Computed values

At the GGA-PBEsol level, 4H-SiC (-1% uniaxial strain along [0001]) shows an energy relative to the unstrained cell of 1.805 meV/atom and a uniaxial stress, positive in tension of -5.449 GPa.
According to MACE-MPA-0 (machine-learned potential), Ni3PdFe2Mn2 [Pmmm] (+1.5% uniaxial strain along [010]) has an energy relative to the unstrained cell of 0.966 meV/atom and a uniaxial stress, positive in tension of 1.687 GPa.
At the PBE+D3 level, Ge3Si3N8 [P-6] (+1% biaxial strain in the (0001) plane) shows an energy relative to the unstrained cell of 3.199 meV/atom and a mean in-plane stress, positive in tension of 4.400 GPa.
According to PET-OMAD-S (machine-learned potential), bcc Cs (-0.8% uniaxial strain along [001]) has an energy relative to the unstrained cell of 0.901 meV/atom and a uniaxial stress, positive in tension of 0.229 GPa.
According to GGA-PBEsol, Al2GaIn3N6 [P3m1] (+1.5% biaxial strain in the (10-10) plane) has an energy relative to the unstrained cell of 5.180 meV/atom and a mean in-plane stress, positive in tension of 4.345 GPa.
According to r²SCAN, a sheet of PtAsF (+3% uniaxial strain in its plane, at right angles to a shortest lattice vector) has an energy relative to the unstrained cell of 4.492 meV/atom and a uniaxial stress, positive in tension of 1.530 N/m.
At the LDA level, MoW3 [P2/m] (-1.5% uniaxial strain along [100]) (remark: doubtful) shows an energy relative to the unstrained cell of 4.362 meV/atom.
At the PET-OMAD-S (machine-learned potential) level, Al4CuRu [P4/mmm] (+0.75% biaxial strain in the (110) plane) shows an energy relative to the unstrained cell of 1.211 meV/atom and a mean in-plane stress, positive in tension of 1.498 GPa.
According to SevenNet-0 (machine-learned potential), Pr2CN2O2 [P-3m1] (+1.5% uniaxial strain along [11-20], other dimensions held) has an energy relative to the unstrained cell of 1.690 meV/atom and a uniaxial stress, positive in tension of 2.184 GPa.
At the PET-OMat-S+D3(BJ) (machine-learned potential) level, Mo4SSe7 [P3m1] (+1% biaxial strain in the (0001) plane, other dimensions held) shows an energy relative to the unstrained cell of 2.754 meV/atom and a mean in-plane stress, positive in tension of 2.201 GPa.
At the GGA-PBE level, InP3O9 [Cc] (-1.5% biaxial strain in the (001) plane, other dimensions held) shows an energy relative to the unstrained cell of 3.332 meV/atom and a mean in-plane stress, positive in tension of -2.135 GPa.
According to RPBE, perovskite NiKF3 (+1.6% biaxial strain in the (001) plane) (remark: doubtful) has an energy relative to the unstrained cell of 2.798 meV/atom and a mean in-plane stress, positive in tension of 1.834 GPa.
According to MACE-MPA-0 (machine-learned potential), Li4TeO5 [P-1] (-4.5% biaxial strain in the (010) plane) has an energy relative to the unstrained cell of 25.27 meV/atom and a mean in-plane stress, positive in tension of -9.830 GPa.
According to GFN1-xTB (tight binding), Ge5Si3 [Cm] (+1% biaxial strain in the (001) plane) has an energy relative to the unstrained cell of 1.821 meV/atom and a mean in-plane stress, positive in tension of 1.228 GPa.
According to EAM (force field), AgCoMo6 [Pm-3] (+1.6% biaxial strain in the (001) plane) has an energy relative to the unstrained cell of 11.58 meV/atom and a mean in-plane stress, positive in tension of 7.153 GPa.
According to MACE-MPA-0 (machine-learned potential), zinc-blende CdO (-1% biaxial strain in the (110) plane) has an energy relative to the unstrained cell of 1.112 meV/atom and a mean in-plane stress, positive in tension of -1.025 GPa.
At the GGA-PBEsol level, Al4Hf3C6 [R-3m] (+1.5% biaxial strain in the (0001) plane, other dimensions held) shows an energy relative to the unstrained cell of 8.615 meV/atom and a mean in-plane stress, positive in tension of 7.558 GPa.
According to SevenNet-l3i5 (machine-learned potential), Ti2N2O [Cmc21] (+1.5% biaxial strain in the (010) plane) has an energy relative to the unstrained cell of 3.170 meV/atom and a mean in-plane stress, positive in tension of 2.135 GPa.
According to GFN1-xTB (tight binding), VTiCN [P4/mmm] (+2% uniaxial strain along [001]) has an energy relative to the unstrained cell of 3.917 meV/atom and a uniaxial stress, positive in tension of 6.392 GPa.
At the GGA-PBEsol level, MoIrO5 [Amm2] (+0.8% biaxial strain in the (001) plane) shows an energy relative to the unstrained cell of 2.636 meV/atom and a mean in-plane stress, positive in tension of 4.340 GPa.
At the PET-OMAD-S (machine-learned potential) level, In5Cl9 [R-3c] (+2.4% biaxial strain in the (0001) plane) shows an energy relative to the unstrained cell of 3.038 meV/atom and a mean in-plane stress, positive in tension of 0.712 GPa.
According to PET-OMat-S (machine-learned potential), Ba2ZrTiO6 [P4/mmm] (-0.75% biaxial strain in the (001) plane) has an energy relative to the unstrained cell of 1.648 meV/atom and a mean in-plane stress, positive in tension of -2.496 GPa.
According to PET-OMat-S (machine-learned potential), Al2GaScN4 [P3m1] (-0.5% biaxial strain in the (0001) plane) has an energy relative to the unstrained cell of 0.636 meV/atom and a mean in-plane stress, positive in tension of -1.722 GPa.
At the PET-OMat-S+D3(BJ) (machine-learned potential) level, In6As5N [P31m] (-1.2% biaxial strain in the (0001) plane) shows an energy relative to the unstrained cell of 2.924 meV/atom and a mean in-plane stress, positive in tension of -1.528 GPa.